Calculated properties

N2H4 on Ir(111) precovered with 0.25 ML O in fcc sites, (2×2) cell, molecular adsorption, coverage 0.98 nm⁻² / rev-vdW-DF2 / minimum N-Ir distance between adsorbate N and surface Ir 2.15 Å